Calculated properties

Q: What does GGA-PBE give for rhombohedral RuNiCo₂ (R3m, No. 160)?
A: The near-Fermi-level density of states (DOS, window half-width ≈ 0.2 eV) is 1.402 states/eV per atom, the average Fermi velocity is 2.729 10⁵ m/s, the DOS spin polarization near EF is -35.07 % and the max. atomic spin moment ms is 1.712 μB.

Q: What does PET-OMat-S (machine-learned potential) give for trigonal MnRuCo₂Pb₂ (P3̄m1, No. 164)?
A: The frequency of the lowest Γ-point optical mode (negative values denote imaginary frequencies) is 89.45 cm-1.

Q: What does r²SCAN give for monoclinic Pd₇Ga₃ (C2/m, No. 12) (-2% biaxial strain in the (001) plane)?
A: The near-Fermi-level density of states (DOS, window half-width ≈ 0.2 eV) is 0.262 states/eV per atom, the elastic strain energy is 8.846 meV/atom and the direction-averaged in-plane stress σip (positive for tension) is -4.893 GPa.

Task: estimate the GGA-PBEsol result for tetragonal Y₂CuO₄ (I4/mmm, No. 139) (on the lattice of Y2AuO4).
Answer: average nearest-neighbor distance ⟨dNN⟩ 2.174 Å and Cu-site bond length averaged over the 4 nearest neighbours 2.017 Å

Q: What does PBE+U give for KTl6VO6 (R-3m)?
A: The lattice parameter a is 10.53 Å and the lattice constant c is 10.31 Å.

Task: estimate the PBEsol0 result for tetragonal Pb₂ZrTiO₆ (PZT 50/50) (P4mm, No. 99).
Answer: calculated direct gap Eg,dir 4.055 eV

Task: estimate the mBJ result for orthorhombic ordered Ga₀.₇₅Al₀.₂₅Sb (Pmm2, No. 25) (+0.75% uniaxial strain along [010]).
Answer: CBM effective mass 0.15 m_e

Q: What does GGA-PBEsol give for T2-Nb₅B₂Si?
A: The near-Fermi-level density of states (DOS, window half-width ≈ 0.4 eV) is 0.395 states/eV per atom.

Q: What does SevenNet-0 (machine-learned potential) give for YAgF4 (R-3m) (remark: without LO-TO splitting)?
A: The highest-frequency Γ mode without LO–TO splitting is 410 cm-1.

Q: What does GFN1-xTB (tight binding) give for GeC5 (P3m1) (+2.4% biaxial strain in the (0001) plane)?
A: The calculated Eg is 2.02 eV.

Task: estimate the LDA result for RbYCr2O6 (P4/mmm) (no spin) (remark: doubtful: it includes the strain energy of another functional's geometry).
Answer: energy relative to the FM-initialized state 32.27 meV per Cr atom

Task: estimate the GGA-PBE result for BaPbSO6 (F-43m).
Answer: lattice parameter a 8.290 Å, crystallographic density Dx 5.510 g/cc and average nearest-neighbor distance ⟨dNN⟩ 1.896 Å